Within r2SCAN, the interstitial-substitutional C-S pair (S on the Ru site) in Ru in P6$_{3}$/mmc (96-site supercell, 4.73 Å apart, sharing no host neighbours, C beside 6 Ru) is found to have an offset Δr(S) from the lattice site of 0.48 Å.